HSE06 run on Zr₆AuBi₂ (P31m, #157), point defect Nb_Zr (11-fold site), on 1 of 18 sublattice sites finished: N(E) within ~0.4 eV of EF = 0.492 states/eV per atom
HISS run on AuCuIn₂Sn₄ (P3m1, #156), point defect In_Au⁰, simulation box of 32 atoms (remark: doubtful: the cell, or its vacuum, may be too small for this result) finished: N(E) within ~0.4 eV of EF = 0.357 states/eV per atom
r2SCAN run on ordered WSe₀.₅Te₁.₅, point defect Te_Se⁰ in a sheet, simulation box of 36 atoms finished: N(E) within ~0.4 eV of EF = 0.186 states/eV per atom
PBEsol run on Ti₇Nb₃Ga₃Sb₃ (P6̄2m, #189), point defect Ga_Sb⁰, simulation box of 32 atoms finished: N(E) within ~0.4 eV of EF = 0.861 states/eV per atom
LDA run on HfPtNi₄ (F4̄3m, #216), point defect Pd_Ni, on 1 of 16 sublattice sites finished: N(E) within ~0.4 eV of EF = 1.129 states/eV per atom
r2SCAN+SOC run on SrMg2Rh (R3m) finished: N(E) within ~0.4 eV of EF = 0.472 states/eV per atom
PBEsol run on CrWN₂ (Pmm2, #25), point defect Nb_W, -1.6% biaxial strain in the (001) plane ({10-10} of the parent hexagonal lattice), 12.5% Nb doping finished: N(E) within ~0.4 eV of EF = 0.592 states/eV per atom
PBEsol run on PdCoGe (P6̄2m, #189) (remark: not the ground state) finished: N(E) within ~0.4 eV of EF = 1.083 states/eV per atom, spin polarisation near the Fermi level = -57.06 %, largest atomic spin magnetic moment = 1.009 μ_B
r2SCAN+SOC run on Ca₃Ni₂Zn₂Sb₄ (P3̄m1, #164), point defect Cu_Zn, on 1 of 6 sublattice sites finished: N(E) within ~0.4 eV of EF = 0.543 states/eV per atom
rVV10 run on Hf₂CoNi₃Si₄ (P4̄m2, #115), point defect Bi_Si (next to 2 Co, 2 Ni and 1 Si), Bi doping level: 25% finished: N(E) within ~0.4 eV of EF = 0.729 states/eV per atom, net magnetic moment of the simulation cell (spin only) = 0.001 μ_B, largest atomic spin magnetic moment = 0.001 μ_B
PBEsol run on Ti₂Ta₂Ru₃Cu (R3m, #160), point defect Ni_Cu, on 1 of 4 sublattice sites finished: N(E) within ~0.4 eV of EF = 0.730 states/eV per atom
r2SCAN run on In₃NSb₂ (I4̄m2, #119), point defect Cd_In (next to 4 Sb), on 1 of 15 sublattice sites finished: N(E) within ~0.4 eV of EF = 0.259 states/eV per atom